Computed values

With LAK on r2SCAN geometries, we obtain for a Zn atom (neighbours O at 1.98, 2.00 and 2.01 Å; H at 1.65 Å; nearest metal Zn at 2.66 Å; 1.65 Å from the defect) at an O vacancy holding one H (charge +1; as H on metal; the missing O was bonded to 1 Ga and 3 Zn; nearest metals Zn at 1.8 Å, Zn at 1.9 Å, Zn at 2.6 Å, Ga at 3.0 Å and In at 3.4 Å) in InGaZnO4 (amorphous) (remark: such values missed their lab check; a learned potential made the glass) a quadrupole coupling C_Q of ⁶⁷Zn of -14.2 MHz and a field-gradient asymmetry η of 0.38.
Calculations on a surface Hf atom (bonded to 6 O, and to Cl of the adsorbate; 1.6 Å below the adsorbate-free surface's top heavy atom) beside the adsorbed product of the step O-H* + HfCp2Cl2 → O-Hf(C5H5)2Cl* + HCl on hydroxylated (-111) face of monoclinic-phase HfO2 bearing 2.3 terminal and 2.3 bridging OH groups per square nanometer (θ = 0.76 nm⁻²) with PBEsol ΔSCF on r2SCAN+rVV10 geometries (remark: its lab check passed, but had no case like this; its calibration, in a metal, may not carry over; the product may have lower forms; less sure for a transition metal in a compound) yield a core-level Hf 4f7/2 binding energy (from the vacuum level of the adsorbate-free surface, calibrated to one measured line) of 21.20 eV.
Calculations on NbCp(CO)4 adsorbed on Si-terminated NbSi2(10-12) with detailed balance with unit sticking on optB88-vdW//rev-vdW-DF2 (remark: the same calculation in rev-vdW-DF2 missed its lab check on binding energies; some starts fell apart, so it may be short-lived) yield a log10 of the desorption rate constant in s⁻¹ (200 °C) of 4.0, a log10 of the desorption rate constant in s⁻¹ (300 °C) of 6.7 and a log10 of the desorption rate constant in s⁻¹ (400 °C) of 8.6.
Calculations on the surface reaction CH2CHC(O)CHCHCHCH* + O* ⟶ CH2CHC(O)CHCHCHC* + OH* on the Ni(111) slab with RPBE//rev-vdW-DF2 (remark: close to its periodic image, so may depend on the cell's size) yield an activation barrier from the separately adsorbed reactants of 1.34 eV.